DFT results

The (101) face of Ir₃Ge (iridium germanide) [No. 140] was studied in DFT-r2SCAN, where its surface energy equals 2.11 J/m2. The (101) surface of CaNi4As3 [Pnma] (no spin) was studied in DFT-r2SCAN, where its surface energy equals 0.91 J/m2. Within DFT-PBEsol, the (202̄1) face of Nb₄AlC₂ (niobium aluminum carbide) [No. 194] is found to have a surface energy of 2.69 J/m2. Within r2SCAN+D4, the (20-1) surface of C12TeF10 [P21] (remark: perhaps lowered by a distortion) is found to have a surface energy of 0.11 J/m2. Within DFT-r2SCAN, the (102̄) face of Lu₆Ge₄O₁₇ [No. 13] is found to have a surface energy of 1.16 J/m2. Within DFT-r2SCAN, the (100) surface of Ni2GaAs [P21/c] (no spin) is found to have a surface energy of 1.30 J/m2. The (001) face of Zr₂Ti₂C₃ (zirconium titanium carbide) [No. 12] was studied in DFT-r2SCAN, where its surface energy equals 2.15 J/m2. Within DFT-r2SCAN, the (110) surface of YAl [Pm-3m] is found to have a surface energy of 1.14 J/m2. Within DFT-r2SCAN, the (100) face of ReO3-type scandium(III) fluoride (remark: may be polar) is found to have a surface energy of 2.08 J/m2. The (001) face of kyanite (Al₂SiO₅) [No. 2] was studied in DFT-r2SCAN, where its surface energy equals 1.22 J/m2. The (001) face of FeGaGe (iron gallium germanide) [No. 70] was studied in DFT-r2SCAN, where its surface energy equals 0.88 J/m2. Within r2SCAN+rVV10, the (001) surface of PbGa2GeS6 [Fdd2] is found to have a surface energy of 0.39 J/m2. Within DFT (LDA), the (101̄0) face of Ti₃RhC₂ (titanium rhodium carbide) [No. 194] is found to have a surface energy of 2.45 J/m2. Within r2SCAN+rVV10, the (201̄) face of AsTeBr [No. 12] is found to have a surface energy of 0.17 J/m2. Within DFT-r2SCAN, the (101) face of t-sodium tetrathiophosphate (alternative slab cut) (remark: may be polar) is found to have a surface energy of 0.60 J/m2. The (0001) face of MnFeAl intermetallic [No. 194] was studied in DFT-r2SCAN (remark: perhaps lowered by a distortion), where its surface energy equals 1.91 J/m2.